Computed values

## Ca2MgPd3Al4 [P-4m2, No. 115]
r²SCAN results
reflectivity (450 nm): 62 %
reflectivity (550 nm): 77 %
reflectivity (633 nm): 82 %
reflectivity (650 nm): 82 %

## Mg3Ti2Al18 [Fd-3m, No. 227]
r²SCAN results
reflectivity (450 nm): 71 %
reflectivity (550 nm): 69 %
reflectivity (633 nm): 68 %
reflectivity (650 nm): 70 %